| Formula | Case | Method | Remark | Result |
|---|---|---|---|---|
| amorphous SiO2 with 4.1 OH/nm² | band of the bend of OH bonded to Si (mixed with the Si-O stretch of OH bonded to Si; motion of the slab's own bonds; the lower in wavenumber of 2 such; one mode per cell) at the reacting site before the step O-H* + Si2Cl6 → O-Si(SiCl3)Cl2* + HCl (SiCl3 = trichlorosilyl), in-plane cell area of 1.5 nm² | PBEsol | not checked against measurements; one small patch, and a learned potential made the glass; less sure, as it couples to atoms that were held; rough, from few k-points | infrared intensity per cell, sum of the two in-plane polarizations 380 km/mol |
| amorphous InGaZnO4 | O atom (neighbours Zn at 1.87 Å (which has 4 O), Zn at 1.92 Å (4 O), Zn at 1.94 Å (4 O), Zn at 2.14 Å (5 O); 2.47 Å from the defect) at interstitial H (charge -1; as H on metal; nearest metals Zn at 1.7 Å, Zn at 1.7 Å, Zn at 2.6 Å, Zn at 2.8 Å and Zn at 3.3 Å) | r2SCAN ΔSCF | not checked against measurements; a learned potential made the glass; usually not the lowest form at this charge; includes a lasting rearrangement of the glass; without the cell's charged background, about 0.2 eV higher per unit of positive charge | O 1s core-level binding energy shift relative to the O average in the defect-free film -0.64 eV |